Ag3 Ce1 Sb2 in P-3m1 by r2SCAN+SOC -> largest spin moment on one atom 0.966 μB, largest orbital moment on one atom, in size 0.211 μB
In1 Sb1 Se2 in P4/mmm by DFT-PBEsol -> energy of formation -0.3 eV/atom
Ag3 V1 in P6_3/mmc by SevenNet-0 (machine-learned potential) -> lowest optical phonon at the zone centre (negative if imaginary) 76.02 cm⁻¹
H7 Sr1 Ta1 in P2_1/m, at 3 GPa by LMBJ -> hole mass (harmonic mean over directions) 2.795 m_e
Al1 In1 Si2 Te6 in P312 by PBEsol+D3 -> volume 29 Å³/atom
Be1 Na2 P2 Sn1 in P3m1 by DFT-PBEsol -> mean electron mass 0.40 m_e
Co2 Fe5 Ni1 Pt2 in P4mm by DFT (r2SCAN) -> density of states within about 0.2 eV of the Fermi level 0.616 states/eV per atom, spin polarisation near the Fermi level -57.55 %, largest spin moment on one atom 3.191 μB
AlN in R3m by mBJ -> hole mass (harmonic mean over directions) 0.828 m_e